Simulation summary

Q: What does r2SCAN meta-GGA give for BiPd12Ca3 [P4/mmm]?
A: The mean Bader basin volume (Ca) is 11.4 Å³, the mean Bader basin volume (Pd) is 18.5 Å³ and the mean Bader basin volume (Bi) is 18.2 Å³.

Q: What does r2SCAN meta-GGA give for Cs2Np2PO4F7 [P21/c]?
A: The magnetic moment is 0.4 μB per atom.

Task: estimate the r²SCAN+rVV10 result for tribasic lead sulfate (Pb4O8SH2).
Answer: electrons per atom (filled shells, Pb 6s) 1.8, band centre from the valence band top (filled shells, Pb 6s) -5.68 eV, electrons per atom (filled shells, Pb 6p) 1.0, band centre from the valence band top (filled shells, Pb 6p) -2.95 eV, electrons per atom (filled shells, H 1s) 0.3 and band centre from the valence band top (filled shells, H 1s) -6.08 eV

Q: What does r2SCAN meta-GGA give for Pt6ZrY [P4/mmm]?
A: The mean Bader charge (Y) is 1.80 e, the mean Bader charge (Zr) is 1.96 e and the mean Bader charge (Pt) is -0.63 e.

Task: estimate the r2SCAN meta-GGA result for RuW2B2 [Immm].
Answer: sizes of spin moments (with spin-orbit coupling, Ru) 0.24 μB

Q: What does r2SCAN meta-GGA give for Ag2Sr5F12 [C2/m]?
A: The formation energy is -3.5 eV per atom.

Task: estimate the r²SCAN+rVV10 result for BaEuCu2Sb2 [P-3m1].
Answer: field gradient Vzz (Sb) -8.67 ×10²¹ V/m², field gradient's asymmetry (Sb) 0.00, quadrupole coupling size (Sb) 114 MHz and highest NQR line (Sb) 34.2 MHz

Task: estimate the r²SCAN+U result for MgMnSnF6 [P312].
Answer: other spins edge below the valence band top 0.75 eV and other spins edge above the conduction band bottom 0.23 eV

Q: What does r²SCAN+rVV10 give for C13H15N3O2S [P-1]?
A: The volume is 9 Å³ per atom.

Q: What does r2SCAN meta-GGA give for RuLuSr2O6 double perovskite?
A: The electrons per atom (filled shells, O 2p) is 5.0 and the band centre from the valence band top (filled shells, O 2p) is -2.62 eV.

Task: estimate the r²SCAN+rVV10 result for Na2Pb3NpSe6 [C2/m].
Answer: nearest neighbours (Np–Se) 2.82 Å, nearest neighbours (Na–Se) 2.98 Å and nearest neighbours (Pb–Se) 2.98 Å

Q: What does r²SCAN + SOC give for PbO2H2 [Cm]?
A: The valence spin splitting is 8 meV and the conduction spin splitting is 52 meV.

Q: What does r2SCAN meta-GGA give for LaZnAlGe2 [P3m1]?
A: The plasma frequency is 1.61 eV, the rms Fermi velocity is 4.75 ×10⁵ m/s, the resistivity times mean free path is 95.2 ×10⁻¹⁶ Ω m², the lowest plasma frequency is 1.59 eV, the highest plasma frequency is 1.65 eV and the resistivity times mean free path along best axis is 90.6 ×10⁻¹⁶ Ω m².

Task: estimate the r2SCAN meta-GGA result for TiPt6Ga [P4/mmm].
Answer: bulk modulus 246 GPa

Q: What does r2SCAN meta-GGA give for Sn3CaBa3 [Cmcm]?
A: The permittivity at 633 nm (ε1) is 7.1 and the permittivity at 633 nm (ε2) is 19.

Task: estimate the HSE06 hybrid DFT result for InPaBr6 [C2/m].
Answer: theoretical least direct gap 2.45 eV, theoretical band gap with spin-orbit coupling 2.23 eV and theoretical least direct gap with spin-orbit coupling 2.30 eV

Task: estimate the r2SCAN meta-GGA result for KLi2Au2As2 [R-3m].
Answer: theoretical band gap 0.0 eV

Task: estimate the r²SCAN+rVV10 result for B2 ThTe.
Answer: mean Bader basin volume (Th) 26.1 Å³ and mean Bader basin volume (Te) 30.7 Å³

Q: What does r2SCAN meta-GGA give for Nb5KO13 [Pbcm]?
A: The energy above hull is 0.0 meV/atom, the cohesive energy is 6.56 eV/atom and the density is 4.58 g/cm³.

Q: What does r²SCAN+rVV10 give for HoInSe2 [R-3m]?
A: The volume is 28 Å³ per atom.

Task: estimate the r²SCAN+rVV10 result for C4H6AgN3O3S [P-1].
Answer: distance to the next valence band 0.01 eV

Q: What does r2SCAN meta-GGA give for Ag2Ba3Ge2 [C2/m]?
A: The mean Bader basin volume (Ba) is 30.3 Å³, the mean Bader basin volume (Ag) is 30.0 Å³ and the mean Bader basin volume (Ge) is 36.8 Å³.

Q: What does r2SCAN meta-GGA give for TiRbSbO4 [P21/m]?
A: The electron density of states mass is 3.2 m_e, the effective density of conduction states at 300 K is 1.4e+20 per cm³, the distance to the next conduction band is 0.56 eV, the hole mass is 1.9 m_e, the hole density of states mass is 2.3 m_e and the effective density of valence states at 300 K is 8.6e+19 per cm³.

Q: What does r2SCAN meta-GGA give for Sc6AgGa5 [Cmmm]?
A: The interband ε2 (3 eV) is 14 and the interband ε2 (5 eV) is 8.9.